[r2SCAN+rVV10] bare α-Al₂O₃ (0001) substrate, surface O atom (bonded to 3 Al, and to S of the adsorbate; 0.1 Å below the adsorbate-free surface's top heavy atom) beside adsorbed atomic S, at a coverage of 0.73/nm²: min. O-Al bond distance = 1.84 Å, maximum O–Al bond length = 2.01 Å, interatomic distance of the O-S bond (substrate to adsorbate) = 1.81 Å
[optB86b-vdW on r2SCAN geometries] Ni₂Si (space group #62), vanadium diffusion via vacancies, substitutional on the Ni site, paired with a Ni vacancy, b < a < c setting (remark: not checked against measurements; activation energies built on it missed their lab check): migration energy along [010] = 1.59 eV, upper bound on the migration barrier for three-dimensional diffusion = 1.92 eV, energy of the highest solute–vacancy exchange transition state above the lowest-energy solute–vacancy pair = 1.30 eV
[r²SCAN] diffusion of Co along the (202̄1)[12̄10] symmetric tilt GB in hcp Ru (remark: this method missed its lab check): diffusion activation energy along [12̄10], including any defect formation = 3.14 eV, diffusion activation energy along [101̄4̄], including any defect formation = 4.31 eV, change in diffusion activation energy from bulk to boundary (direction of lowest activation energy) = -1.66 eV, Qgb,min − Q_bulk + E_seg = -1.99 eV
[PBEsol on HSE06 geometries] rutile TiO2 (space group P42/mnm), Mg on Ti's site next to a vacancy of O, charge +1, spin 1/2, about C1 symmetry, nucleus: Ti with 6 O at 1.87 to 2.10 Å, 4.54 Å from the atom with the most spin, mean of 2 alike (remark: this charge is never the stable one): isotropic part of the ⁴⁷Ti hyperfine tensor = 0.00 MHz, ⁴⁷Ti anisotropic hyperfine coupling b (A∥ = a + 2b) = -0.24 MHz, CQ(⁴⁷Ti) = -17.7 MHz, atomic spin population (Voronoi partitioning) = -0.001 electrons
[r²SCAN] alpha-quartz SiO2 (space group P3221), B on Si's site next to Sn on Si's site, in its lowest form at each charge (remark: not checked against measurements): transition level ε(0/-1) measured from the VBM = 1.24 eV, linear pressure coefficient of ε(0/-1) − E_VBM = -2 meV/GPa, pressure coefficient of EC − ε(0/-1) = 95 meV/GPa
[ωB97X-D3(BJ)] vapor-phase oxidative addition (OA) step NiCl₂ + CH₃CH₂I → Ni(C₂H₅)Cl₂I (remark: spin-contaminated; a ground state's spin is unsure; a species has a lower, rearranged form): molar reaction entropy ΔrS at T = 298 K and p = 1 bar = -131.1 J/(mol K), ΣZPE(products) − ΣZPE(reactants) = -2.2 kJ mol⁻¹
[PBEsol ΔSCF on r2SCAN geometries] CdTe, chlorine-for-tellurium substitution paired with a missing cadmium atom, charge -1, atom: Cl with 3 Cd at 2.74 Å, part of the defect (remark: such values missed their lab check, which had only other elements): Cl 2p BE shift referenced to the chlorine-on-tellurium defect with charge +1 = -0.47 eV
[rev-vdW-DF2] Pt_Ti defect 5.1 Å beneath the Si/Ti-terminated (210) surface of TiSi, axes labelled so that b < c < a (remark: this method missed its lab check on pure metals): substitution energy of Pt for Ti relative to bulk Pt and bulk Ti = 1.73 eV
[optB86b-vdW on r2SCAN geometries] NTa (space group #189), Os impurity, rich limits from the elemental reference phases or the onset of spontaneous vacancy formation, neglecting secondary compound phases (remark: the same calculation in r2SCAN missed its lab check; may not be converged with the cell's size; this route is in doubt): Ta-rich equilibrium activation enthalpy of diffusion via V_Ta, with its most stable site as the zero of energy = 6.19 eV, activation energy for Ta-vacancy-mediated diffusion at equilibrium under N-rich conditions, referenced to the most stable site = 3.51 eV
[LDA on PBEsol geometries] Ir (space group #225), random substitution of iridium by fluorine, c = 2.9/100 per lattice site (remark: many defects may have changed form on relaxing; not fully relaxed): N(EF) = 0.90 states/(eV atom)
[PBE0-D3(BJ)//ωB97X-D3(BJ)] gas-phase proton-transfer reaction NbF₅ + HBr → NbBrF₄ + HF (remark: the same calculation in ωB97M-V missed its lab check on activation energies; the saddle lies below the separated products): singlet TS enthalpy relative to isolated reactants (T = 298 K) = 23.6 kJ mol⁻¹
[optB88-vdW//rev-vdW-DF2] CH3 adsorbed on Si-terminated tetragonal WSi2(112) precovered with 12.9 O per nm², 1.24 nm² cell (remark: the same calculation in rev-vdW-DF2 missed its lab check on clean surfaces; the surface itself rearranges; may include a further rebuilding of the surface): adsorption energy E_ads (negative = bound) = -2.62 eV, coverage-induced change in adsorption energy from the clean surface (positive if weaker) = 0.25 eV